Simulation summary

Task: estimate the optB88-vdW//rev-vdW-DF2 result for the reaction Ru(cyclo[C(CHCH3)CHCHCHCH])* → Ru* + cyclo[C(CHCH3)CHCHCHCH]* on Ru/Si-terminated CsCl-type RuSi(110) precovered with 12.3 Si per nm² (lateral cell area: 0.97 nm²) (remark: this method puts whole depositions too far uphill; the surface itself rearranges).
Answer: reaction energy for separately adsorbed reactants and products 0.02 eV

Task: estimate the RPBE//r2SCAN+rVV10 result for the ligand transfer Cl* + SiI(CH3)3 → I* + SiCl(CH3)3, which hands I to a top Hf atom (originally bonded to 4 O and 3 Cl) on chlorinated m-HfO2(-111) with 9.2 Cl/nm² (A = 1.31 nm² per surface cell) (remark: r2SCAN+rVV10 missed its lab check on barriers; a lower path may exist; includes the strain of a crowded layer).
Answer: forward activation barrier starting from the adsorbed reactant 2.64 eV and TS energy relative to separated reactants 2.89 eV

Task: estimate the r2SCAN result for an O atom (bonded to 3 Ga at 1.84 to 1.89 Å) in amorphous Ga-Zn oxide (Ga:Zn = 1:1) (defect-free, quenched sample 6) (remark: such values missed their lab check; a learned potential made the glass).
Answer: NQCC C_Q for ¹⁷O 5.91 MHz and electric field gradient asymmetry parameter 0.40

Q: What does PBEsol give for the band of the rock of CH3 bonded to N (the highest in wavenumber of 3 such; one mode per cell) at the reacting site before the step NMe2* → NMe* + CH3* (earlier: NMe2 is adsorbed alone) on pristine Ru(0001) (A_cell = 1.0 nm²) (remark: not checked against measurements)?
A: The out-of-plane IR intensity per cell is 3.3 km/mol.

Task: estimate the r2SCAN result for a near-interface Si vacancy in a pseudomorphic Si0.75Ge0.25/Si(001) heterostructure (depth in Si = 3.4 Å, relative to interface 1) (remark: one site in one model; one charge is only metastable; a nearby site is lower; a lower state of another sort isn't counted; the same calculation in HSE06 missed its lab check).
Answer: thermodynamic charge transition level ε(+1/0) referenced to the Si0.75Ge0.25 valence band maximum -0.16 eV

Q: What does optB88-vdW//rev-vdW-DF2 give for HF on the Si-terminated (10-12) surface of TaSi2 precovered with 19.6 F/nm² (lateral cell area: 1.53 nm²) (remark: the same calculation in rev-vdW-DF2 missed its lab check on clean surfaces; the surface itself rearranges; the layer rearranges into a lower form than its reference; the layer has a lower arrangement that the search missed; may include a further rebuilding of the surface)?
A: The adsorption energy E_ads (negative = bound) is -0.63 eV.

Q: What does PBEsol give for Ta at the Σ3(111)[1-10] coherent twin boundary in fcc Ir (1.3 solutes per nm² of boundary) (remark: the same calculation in r2SCAN missed its lab check)?
A: The ΔE_seg of the lowest-energy segregation site vs. the most stable bulk Ir site (negative = favourable) is -0.11 eV.

Task: estimate the r2SCAN ΔSCF on r2SCAN+rVV10 geometries result for a Cl atom (bonded to 3 Cu of the surface; one of 3 alike) of reacted BiCl3 (split into Bi (on Cu) and 3 × Cl (on Cu)) on bare Cu(111) surface (areal coverage of 1.14 per square nanometer) (remark: its lab check passed, but had no case like this; other products may be lower).
Answer: Cl 2p3/2 binding energy (referenced to the Fermi level, calibrated to one measured line) 198.32 eV

Task: estimate the ωB97M-V/SMD//B3LYP-D4 result for the aqueous cleavage of the B-O bond of B(OH)2-OPO(OH)2 (a cluster model of borophosphosilicate glass) by H3PO4 (associative attack at 1 molar etchant, with 3 more water molecules included explicitly) (remark: this method missed its lab check; the change with temperature is unreliable; a lower path may exist).
Answer: activation free energy at 80 °C (largest rise from the reactants or any earlier minimum) 29.0 kJ mol⁻¹, per-bond log10 TST rate (rate in s⁻¹) for 1 M etchant at T = 80 °C 8.6, activation free energy at 160 °C (largest rise from the reactants or any earlier minimum) 46.4 kJ mol⁻¹ and per-bond log10 TST rate (rate in s⁻¹) for 1 M etchant at T = 160 °C 7.4

Q: What does r2SCAN+rVV10//rev-vdW-DF2 give for the reaction Al(N(CH3)2)(EtCp)* → Al(N(CH3)2)* + (EtCp)* on Al-terminated NiAl(100) (remark: this method puts whole depositions too far uphill; an adsorbate's ring lies on the surface, and has nearly left its metal)?
A: The reaction energy for separately adsorbed reactants and products is -0.54 eV.

Task: estimate the DD-PBE0 on HSE06 geometries result for Ir_Si in β-silicon nitride (charge 0, spin 1/2, about Cs symmetry, nucleus: N with 2 Si at 1.71 Å and 1 Ir at 1.86 Å, 1.86 Å from the atom with the most spin).
Answer: isotropic part of the nitrogen-14 hyperfine tensor 12.4 MHz, ¹⁴N anisotropic hyperfine constant b (A∥ = a + 2b) 5.18 MHz, e²Qq/h (¹⁴N) 0.63 MHz and Voronoi spin population of the atom 0.079 electrons

Task: estimate the r2SCAN-D4//ωB97X-D3(BJ) result for the gas-phase Ir(hfac)(CO) + CH4 oxidative addition yielding IrH(hfac)(CH3)(CO) (hfac: hexafluoroacetylacetonate) (remark: the same calculation in ωB97M-V missed its lab check on activation energies).
Answer: 298 K enthalpy of the transition structure for elementary step 2 of 2 on the singlet PES relative to infinitely separated reactants -101.3 kJ mol⁻¹